Simulation summary

| Formula | Symmetry | Method | Remark | Ferromagnetic stabilization energy relative to the lowest competing magnetic order [meV per magnetic atom] |
|---|---|---|---|---|
| CuVF8 | C2/m | r²SCAN+U | - | -144 |
| NiCoO(PO4) | C2/c | r²SCAN+U | the magnetic order is undecided | -4.5 |
| K2CrO3 | Cmcm, orthorhombic | r²SCAN | - | -110 |
| Cs5Cu4O9 | Immm, orthorhombic | r²SCAN | - | -56.3 |